Within r²SCAN+rVV10, CdGaSbTe [Pmn21] is found to have a mass per unit volume of 5.72 g/cm^3, a formation energy with respect to competing phases of 30 meV per atom and an E_coh of 2.75 eV atom⁻¹.

YC [C2/m] was studied in rev-vdW-DF2, where its mass per unit volume equals 4.70 g/cm^3, its formation energy with respect to competing phases equals 89 meV per atom and its DOS(E_F) equals 0.66 per eV per atom.

Mn6Ga2C [Fm-3m] was studied in r²SCAN, where its mass per unit volume equals 6.80 g/cm^3, its formation energy with respect to competing phases equals 6 meV per atom, its E_coh equals 3.79 eV atom⁻¹ and its DOS(E_F) equals 0.29 per eV per atom.

Within GGA-PBEsol, ScZr5N4 [C2/m] is found to have a mass per unit volume of 6.54 g/cm^3, a formation energy with respect to competing phases of 56 meV per atom and a DOS(E_F) of 0.58 per eV per atom.

ScAu [Pm-3m] was studied in r²SCAN+rVV10, where its mass per unit volume equals 10.50 g/cm^3, its E_coh equals 4.86 eV atom⁻¹ and its DOS(E_F) equals 0.584 per eV per atom.

CaRh3Si2 [Imma] was studied in r²SCAN, where its mass per unit volume equals 7.06 g/cm^3, its formation energy with respect to competing phases equals -19 meV per atom, its E_coh equals 5.62 eV atom⁻¹ and its DOS(E_F) equals 0.34 per eV per atom.

Within r²SCAN, Co14Ni [P42/mnm] is found to have a mass per unit volume of 9.00 g/cm^3, a formation energy with respect to competing phases of 61 meV per atom, an E_coh of 4.67 eV atom⁻¹ and a DOS(E_F) of 1.05 per eV per atom.

Within r²SCAN+rVV10, PdB12S11O54 [P1] is found to have a mass per unit volume of 2.94 g/cm^3 and an E_coh of 5.11 eV atom⁻¹.

PuRu2Si2 [I4/mmm] was studied in r²SCAN, where its mass per unit volume equals 9.89 g/cm^3, its formation energy with respect to competing phases equals -138 meV per atom, its E_coh equals 5.87 eV atom⁻¹ and its DOS(E_F) equals 0.45 per eV per atom.

Within r²SCAN, DyCuOSe [P4/nmm] is found to have a mass per unit volume of 8.20 g/cm^3 and a formation energy with respect to competing phases of 10 meV per atom.

Within r²SCAN, Zr6Sn2O [P4/mnc] is found to have a mass per unit volume of 7.36 g/cm^3, a formation energy with respect to competing phases of 120 meV per atom, an E_coh of 5.76 eV atom⁻¹ and a DOS(E_F) of 0.54 per eV per atom.

Within r²SCAN, VSi [Cmcm] is found to have a mass per unit volume of 5.04 g/cm^3, a formation energy with respect to competing phases of 130 meV per atom, an E_coh of 5.08 eV atom⁻¹ and a DOS(E_F) of 0.74 per eV per atom.

Experimentally, Cu2MgSnSe4 (I-42m) has a density of 5.188 g/cm³ (tetragonal, directly measured density). stannite-type copper magnesium tin selenide was studied in r²SCAN, where its mass per unit volume equals 5.07 g/cm^3 and its E_coh equals 3.47 eV atom⁻¹.

Within r²SCAN+rVV10, Ti4SnO10 [P-1] is found to have a mass per unit volume of 4.87 g/cm^3, a formation energy with respect to competing phases of 26 meV per atom and an E_coh of 6.51 eV atom⁻¹.

When Dy (P63/mmc) is measured, the density is 8.55 g/cm³ (hcp, 293 K). hcp dysprosium was studied in r²SCAN, where its mass per unit volume equals 8.33 g/cm^3 and its DOS(E_F) equals 0.87 per eV per atom.

Measurements on GaSe (hexagonal) find a density of 5.03 g/cm³ (300 K). Within r²SCAN+rVV10, gamma′-gallium(II) selenide [R-3m] is found to have a mass per unit volume of 5.02 g/cm^3, a formation energy with respect to competing phases of -86 meV per atom and an E_coh of 3.54 eV atom⁻¹.

Within r²SCAN, L12 LaPd3 is found to have a mass per unit volume of 10.26 g/cm^3, a formation energy with respect to competing phases of -59 meV per atom, an E_coh of 4.88 eV atom⁻¹ and a DOS(E_F) of 0.23 per eV per atom.

Within rev-vdW-DF2, Sb2SiTe4 [R-3m] is found to have a mass per unit volume of 6.10 g/cm^3 and a formation energy with respect to competing phases of 72 meV per atom.

Within r²SCAN, Ba3Ru2O8 [C2/m] is found to have a mass per unit volume of 5.72 g/cm^3, a formation energy with respect to competing phases of 152 meV per atom and an E_coh of 5.18 eV atom⁻¹.

Within r²SCAN, Gd3InN [Pm-3m] is found to have a mass per unit volume of 8.60 g/cm^3, a formation energy with respect to competing phases of -76 meV per atom, an E_coh of 4.93 eV atom⁻¹ and a DOS(E_F) of 0.31 per eV per atom.

In the lab, ZnS (wurtzite 2H, P63mc) shows a density of 4.09 g/cm³ (X-ray density). In the lab, ZnS (zinc blende, F-43m) shows a cohesive energy of 609 kJ/mol. 10H-zinc(II) sulfide [P63mc] was studied in r²SCAN, where its mass per unit volume equals 4.13 g/cm^3, its formation energy with respect to competing phases equals -599 meV per atom and its E_coh equals 3.19 eV atom⁻¹.

Within r²SCAN+rVV10, Ba2F5 [Ibam] is found to have a mass per unit volume of 5.27 g/cm^3, a formation energy with respect to competing phases of 9 meV per atom, an E_coh of 4.90 eV atom⁻¹ and a DOS(E_F) of 0.13 per eV per atom.

Within r²SCAN+rVV10, LaAuO [P4/nmm] is found to have a mass per unit volume of 9.59 g/cm^3, a formation energy with respect to competing phases of 6 meV per atom and an E_coh of 6.04 eV atom⁻¹.

SrLaAl4 [F-43m] was studied in r²SCAN, where its mass per unit volume equals 4.06 g/cm^3, its formation energy with respect to competing phases equals 18 meV per atom, its E_coh equals 3.75 eV atom⁻¹ and its DOS(E_F) equals 0.52 per eV per atom.